{"compound": "calcium orthotellurate", "space_group": "P2₁/c", "system": "ion: Mn2+", "method": "r²SCAN+U, scaled to measurement", "Mn²⁺ emission energy (r2SCAN+U) [eV]": 2.11}
{"compound": "strontium zinc oxide (011) surface", "space_group": "Pnma", "method": "r²SCAN+rVV10", "E_surf [J/m²]": 1.4}
{"compound": "Pb in Cu at 175 °C and −1.5 GPa", "method": "PBEsol barriers and modes in the five-frequency model", "remark": "positive pressure is hydrostatic tension", "solute diffusion coefficient as log₁₀ D (D in cm²/s)": -21.39}
{"compound": "CsLaBe4N4", "space_group": "P4/mbm", "method": "r²SCAN+rVV10", "enthalpy of formation [eV per atom]": -1.2}
{"compound": "palladium selenate", "space_group": "C2/c", "system": "arsenic substituting for selenium", "method": "r²SCAN, against HSE06's band edges", "deepest defect level measured from the nearest band edge [eV]": 1.43, "position of the defect's donor level below E_CBM [eV]": 3.31, "acceptor ionization energy of the dopant [eV]": 1.43}
{"compound": "AlF₆LiZn", "space_group": "P2", "method": "DFT-r2SCAN", "cell volume per atom [A^3/atom]": 10}
{"compound": "Si, doped with 10^18 cm⁻³ B, grown at 1200 °C", "method": "VASP (PBEsol with hybrid band edges)", "log10 hole carrier concentration (cm-3)": 17.95, "acceptor energy level [eV]": 0.0274, "supersaturation (μ − μ_sat) [eV]": -0.766}
{"compound": "−2% strained Rh(111) at 10000 Pa and 320 °C", "method": "RPBE", "remark": "counted from water less hydrogen", "energy of adsorbed oxygen [eV]": 0.71}
{"compound": "AsScTe₂Th", "space_group": "Cmcm", "method": "DFT-r2SCAN", "density [g/cm3]": 7.06, "decomposition energy (negative if stable) [meV/atom]": 59, "atomization energy per atom [eV per atom]": 4.91, "total density of states (TDOS) at EF [per eV per atom]": 0.06}
{"compound": "Hf₂N₂Po", "space_group": "P6₃/mmc", "method": "DFT-PBEsol", "net spin moment [μ_B/atom]": 0.0}
{"compound": "zinc thiogallate", "space_group": "P2₁/m", "method": "DFT-HSE06", "theoretical smallest direct gap [eV]": 2.55}
{"compound": "Mo(100)|MgO|MnO at −2% strain", "method": "VASP (PBE+U)", "work function Φ [eV]": 2.21, "E_ord [meV]": 16.2, "stress in the film [N/m]": 0.536, "work of separation (WoS) [J/m²]": 2.06}
{"compound": "KHgSnF7", "space_group": "P-31c", "method": "DFT-HSE06", "theoretical smallest direct gap [eV]": 3.94}
{"compound": "C–Ge in AlN", "method": "VASP (PBE+U)", "trap level above the valence band edge [eV]": 0.7850, "classical barrier for hole capture [eV]": 0.0483, "decimal logarithm of the coefficient of hole capture [cm³/s]": -7.60, "DLTS peak temperature Tm [K]": 399}
{"compound": "TiC/HfO₂ (1.8 nm)/SiO₂ (0.4 nm) stack with 1 Al in the cap plane, 1 N in the O plane and 4 Hf in the contact plane", "method": "VASP (PBE)", "gate threshold voltage [V]": -0.233, "sheet carrier concentration in the channel [10¹²/cm²]": 20.4, "effective workfunction [eV]": 3.96}
{"compound": "ilmenite sodium bismuthate", "system": "gap: HSE06, wavelength: 589, thickness: 500", "method": "r²SCAN with independent particles and HSE06's gap, at 589 nm", "real part of the refractive index at 589 nm (provided the direct gap exceeds the photon energy)": 2.12, "refractive-index anisotropy Δn at 589 nm (when below the direct energy gap)": 0.109}